Relaxed structures from a DFT study of the Σ5 (001) twist grain boundary in CsCl-type IrAl

They can include metastable forms and reference structures, such as a clean host or a free molecule. Learned potentials proposed many of the starting structures, and made any amorphous part.

The cleaved cell (5 Al and 5 Ir atoms, net moment 0.7 μB), relaxed in r2SCAN:
10
Lattice="2.84 -0.9467 0 0.9467 2.84 0 0 0 27.968" pbc="T T F"
Ir 0.005 0.003 7.304
Al 1.899 0.949 8.561
Ir 0.005 0.003 10.185
Al 1.899 0.949 11.609
Ir 0.005 0.003 13.141
Al 1.899 0.949 14.624
Ir 0.005 0.003 16.129
Al 1.899 0.949 17.639
Ir 0.005 0.003 19.184
Al 1.899 0.949 20.664
